According to r²SCAN, Al2As2GaSb (P3m1) has a formation energy of -0.42 eV per atom.
According to vdW-DF2, TlGeSbI6 (P312) has a volume of 45.7 Å³ per atom.
At the SevenNet-0 (machine-learned potential) level, Pb3Se4 (Pbam) shows a lowest optical phonon at the zone centre (negative if imaginary) of 19.36 cm⁻¹.
According to RS-DDH, CdFO2Sb (P21/m) has a theoretical smallest direct gap of 3.989 eV.
According to WC, LaNi2Ga (P63/mmc) has a density of states within about 0.2 eV of the Fermi level of 0.765 states/eV per atom.
At the BLYP level, NiCu3In2 (P-3m1) (+2.4% biaxial strain in the (10-10) plane) (remark: doubtful) shows an energy relative to the unstrained cell of 3.968 meV/atom.
At the WC level, Ag3Cd (Pm-3m) (on the lattice of Ag3In) shows a theoretical band gap of 0.00 eV.
At the GGA-PBEsol level, SeSr6Te5 (C2/m) shows a bulk modulus of 37 GPa.
At the PET-OMAD-S (machine-learned potential) level, MgGeAs2 (I-42d) shows an elastic constant C44 of 32.49 GPa, a Poisson's ratio (Hill average) of 0.305, a longitudinal speed of sound in a polycrystal of 4.593 km/s, a transverse speed of sound in a polycrystal of 2.431 km/s and an elastic Debye temperature of 278.0 K.
At the vdW-DF2 level, ordered In0.5Al0.5O (P63/mmc) (remark: without LO-TO splitting) shows a highest zone-center phonon frequency of 612 cm⁻¹.
At the r²SCAN level, Ba2PbSe4Sr (P2/m) (+2.25% biaxial strain in the (001) plane) shows a lattice constant a of 8.047 Å, a lattice constant b of 4.658 Å, a lattice constant c of 7.763 Å, a density of 5.387 g/cm³, a mean distance to the nearest neighbour of 3.210 Å and a shortest distance from Ba to its first shell of neighbours of 3.301 Å.
At the GFN1-xTB (tight binding) level, ordered InP0.6As0.4 (C2) shows a bulk modulus of 61 GPa.
According to GGA-PBEsol, Br2Cl4PbRbSb (C2) has a mean electronic relative permittivity of 3.494 and a long-wavelength refractive index (mean over directions) of 1.869.
According to GGA-PBEsol, Al4As2PSb (R3m) has an elastic constant C13 of 36.91 GPa, an elastic constant C33 of 136.4 GPa, an elastic constant C44 of 32.16 GPa, a Poisson's ratio (Hill average) of 0.272, a Vickers hardness (empirical estimate) of 5.603 GPa and a longitudinal speed of sound in a polycrystal of 5.746 km/s.
Experiment gives BaZrO3 (Pm-3m) a static permittivity of 43 (perovskite, 298 K). At the r2SCAN+D3(BJ)-ATM level, cubic BZO (Pm-3m) shows a static dielectric constant of 51.6.
At the GGA-PBEsol level, GeNaSb (R3m) shows a shear modulus (Hill average) of 16.90 GPa, a Young's modulus (Hill average) of 42.68 GPa, an elastic constant C11 of 69.37 GPa, an elastic constant C12 of 17.18 GPa, an elastic constant C13 of 17.08 GPa and an elastic constant C33 of 38.48 GPa.